FeSi-type RuGe, -1% strain applied along the [111] axis; BEEF-vdW; frequency of the lowest Γ-point optical mode (negative values denote imaginary frequencies) 115.9 cm^-1
Pt2CuZn (P4/mmm); hybrid DFT (HSE06); frequency of the lowest Γ-point optical mode (negative values denote imaginary frequencies) 106.9 cm^-1
orthorhombic Cu5Ga (Cmmm); HSEsol; frequency of the lowest Γ-point optical mode (negative values denote imaginary frequencies) 136.6 cm^-1
monoclinic ordered HgBr1.5I0.5 (Cm), at p = 2 GPa; BEEF-vdW; frequency of the lowest Γ-point optical mode (negative values denote imaginary frequencies) 15.69 cm^-1
cubic Sr6ZrO8 (Fm-3m); DFT-PBEsol; frequency of the lowest Γ-point optical mode (negative values denote imaginary frequencies) 68.63 cm^-1; ε∞ (isotropic average) 3.698; average κL at 300 K 4.558 W/(m K); Tr(κL)/3 at 300 K with zero isotopic mass variance 4.569 W/(m K); orientationally averaged refractive index in the long-wavelength limit 1.923; birefringence Δn (ne − no) 0.000
orthorhombic Ga2B3As3Sb2 (Imm2), at p = 16 GPa; DFT (r2SCAN); frequency of the lowest Γ-point optical mode (negative values denote imaginary frequencies) 44.56 cm^-1
InB3Sb2As2 (R3m); PET-OMAD-S (machine-learned potential); frequency of the lowest Γ-point optical mode (negative values denote imaginary frequencies) 43.73 cm^-1
rhombohedral Sc2OSeF2 (R-3m), fixed Lu2OSeF2 cell; DFT (r2SCAN); frequency of the lowest Γ-point optical mode (negative values denote imaginary frequencies) 57.11 cm^-1; ε∞ (isotropic average) 6.026; orientationally averaged refractive index in the long-wavelength limit 2.455
tetragonal Hf2CrRh (P4/mmm); DFT (r2SCAN); frequency of the lowest Γ-point optical mode (negative values denote imaginary frequencies) 93.63 cm^-1
rhombohedral Au2RuBr6 (R-3), fixed Ag2RuBr6 cell; r2SCAN+rVV10; frequency of the lowest Γ-point optical mode (negative values denote imaginary frequencies) -46.96 cm^-1
epsilon-In2S3; DFT (r2SCAN); frequency of the lowest Γ-point optical mode (negative values denote imaginary frequencies) 65.04 cm^-1
cubic LiVOsGe (F-43m); DFT-PBEsol; frequency of the lowest Γ-point optical mode (negative values denote imaginary frequencies) 205.4 cm^-1